Simulation summary

AlB3P2As2 (space group P3m1), neutral arsenic monovacancy (3-fold site), pure-element reservoirs, 32-atom supercell by MACE-MPA-0 (machine-learned potential) -> formation enthalpy 1.07 eV
Ni7Co2Fe2Mn (space group P-4m2), neutral carbon interstitial, pure-element reservoirs, 48-atom supercell by PET-OMat-S (machine-learned potential) -> formation enthalpy 0.27 eV
V2PdCu (space group P4/mmm), neutral Cu vacancy, 32-atom cell, from the pure elements by r²SCAN -> formation enthalpy 1.93 eV
Cs3RbAu2P2 (space group Pm), neutral Au-on-Cs antisite (site 1 of 3), 32-atom cell, from the pure elements by vdW-DF-cx (remark: doubtful: it includes the strain energy of another functional's geometry) -> formation enthalpy 1.40 eV
GaAlPSb (space group P3m1), neutral Ga-on-P antisite (site 1 of 3), 48-atom cell, from the pure elements by r²SCAN -> formation enthalpy 2.12 eV
GaZn3ScO6 (space group R3m), neutral oxygen monovacancy (site 3 of 6), pure-element reservoirs, 33-atom supercell by SevenNet-0 (machine-learned potential) -> formation enthalpy 4.64 eV
AlSr3O (space group Pm-3m), neutral aluminum monovacancy, pure-element reservoirs, 40-atom supercell by r²SCAN -> formation enthalpy 0.78 eV
InMg7 (space group C2/m), neutral indium interstitial, in the magnesium-rich limit, using a cell of 32 atoms by r2SCAN+SOC (remark: doubtful: it includes the strain energy of another functional's geometry) -> formation enthalpy 1.75 eV